| compound | symmetry | case | method | remark | calculated bandgap energy [eV] | experiment |
|---|---|---|---|---|---|---|
| Hf2SnSiO8 | I-4m2 | - | PBE0@PBE | - | 6.10 | - |
| SbSBr | - | sheet, on the lattice of NiSBr | rev-vdW-DF2 | - | 0.00 | - |
| AlSb | - | - | GW (G0W0@PBE) | doubtful: the k-points may have missed a band edge, or a crossing of bands | 1.71 | band gap = 1.6 eV (300 K) |
| In2GeSiO7 | Cm | (001) biaxial strain, ε = -3% | r2SCAN | - | 3.21 | - |